{"formula": "F_O in amorphous In-Zn oxide (In:Zn = 2:1)", "case": "on a fourfold-coordinated O site with Zn (1.96, 2.04 Å) and In (2.13, 2.20 Å) neighbors in the defect-free host", "xc": "HISS", "remark": "a learned potential made the glass; not checked against measurements; one site in one model", "Fermi level, counted upwards from the conduction band minimum, at which the ion takes two electrons and parts into a neutral O vacancy and a distant ion (charge +1) [eV]": 0.56}
{"formula": "F on O's site in amorphous InGaZnO4 (cooled at 3 K/ps)", "case": "at an O site originally bonded to Zn at 1.96 Å, Ga at 2.02 Å, In at 2.19 Å, In at 2.26 Å", "xc": "HSE06", "remark": "a learned potential made the glass; not checked against measurements; one site in one model", "Fermi level, counted upwards from the conduction band minimum, at which the ion takes two electrons and parts into a neutral O vacancy and a distant ion (charge +1) [eV]": 0.69}
{"formula": "F on O's site in amorphous In-Ga-Zn oxide (In:Ga:Zn = 1:3:2)", "case": "at an O site originally bonded to Ga at 1.85 Å, In at 2.09 Å, In at 2.09 Å", "xc": "HSE06 (relaxed in HSE06)", "remark": "a learned potential made the glass; not checked against measurements; one site in one model", "Fermi level, counted upwards from the conduction band minimum, at which the ion takes two electrons and parts into a neutral O vacancy and a distant ion (charge +1) [eV]": 0.19}
{"formula": "Cl_O in amorphous Ga-Zn oxide (Ga:Zn = 2:1)", "case": "site-averaged", "xc": "HISS", "remark": "a learned potential made the glass; not checked against measurements", "Fermi level, counted upwards from the conduction band minimum, at which the ion takes two electrons and parts into a neutral O vacancy and a distant ion (charge +1) [eV]": -0.24}